Calculated properties

Crystal	System	Theory	Remark	Gibbs energy barrier at 25 °C (largest rise from the reactants or any minimum reached first) [kJ/mol]	Log10 of the Eyring rate per bond in s⁻¹ (25 °C, 1 mol/L of etchant)
oxidation of the Si–Si bond in the silicon cluster model SiH(SiH3)2–SiH3 by aqueous peracetic acid	3 further explicit waters, etchant at 1 mol/L, one-step oxidation	r2SCAN-D4/SMD//B3LYP-D4	this method missed its lab check	67.4	1.0